r2SCAN gives KScHf2O6 (Pmm2, no. 25) (in the unit cell of KScTi2O6) a mean distance to the nearest neighbour of 2.016 Å and a mean distance from the Hf site to its 5 nearest neighbours of 1.956 Å.
PBE predicts that A15 Ti3Ir (uniaxial [111] strain of -2.4%, laterally clamped) has a mean distance to the nearest neighbour of 2.552 Å, a shortest distance from Ti to its first shell of neighbours of 2.489 Å and a longest distance from Ti to its first shell of neighbours of 3.078 Å.
rev-vdW-DF2 gives TlSbPF (R3m, no. 160) (uniaxial [1-100] strain of +1.5%, laterally clamped) a mean distance to the nearest neighbour of 2.609 Å, a shortest distance from F to its first shell of neighbours of 2.581 Å and a longest distance from F to its first shell of neighbours of 2.590 Å.
PBEsol predicts that Cu3Al2 (C2/m, no. 12) ((001)-plane biaxial strain: +1.5%, cell clamped out of plane) has a mean distance to the nearest neighbour of 2.544 Å, a shortest distance from Cu to its first shell of neighbours of 2.544 Å and a longest distance from Cu to its first shell of neighbours of 3.319 Å.